Calculated properties

a-SiO2 (4.1 OH/nm²), Zr atom (bonded to 4 Cl, and to 2 O of the surface) of intact adsorbed ZrCl4, coverage 0.69 per nm²
functional: r2SCAN+rVV10
remark: one small patch, and a learned potential made the glass; the surface is metastable, as it has a lower form
smallest bond length d(Zr–Cl): 2.33 Å
longest Zr-Cl bond distance: 2.44 Å
distance from Zr to the nearest surface O atom: 2.33 Å
longest adsorbate–surface Zr–O bond: 2.38 Å
height relative to the topmost heavy atom of the surface before adsorption: 0.7 Å

NH2/H-terminated Si(100)-(2×1) (one of each per dimer, all NH2 on the same side of the dimer row), Zr atom (bonded to 4 Cl, and to 2 N of the surface) of intact adsorbed ZrCl4, coverage 0.85 per nm²
functional: r2SCAN+rVV10
smallest bond length d(Zr–Cl): 2.38 Å
longest Zr-Cl bond distance: 2.44 Å
adsorbate–surface Zr–N bond length: 2.44 Å
height relative to the topmost heavy atom of the surface before adsorption: 1.5 Å